We ran r²SCAN on double perovskite ReCdBa2O6 and found that its site moments (Re) is 0.44 μB.

We ran r²SCAN on Rh6CrMo in P4/mmm, tetragonal and found that its permittivity at 633 nm (ε1) is -19 and its permittivity at 633 nm (ε2) is 49.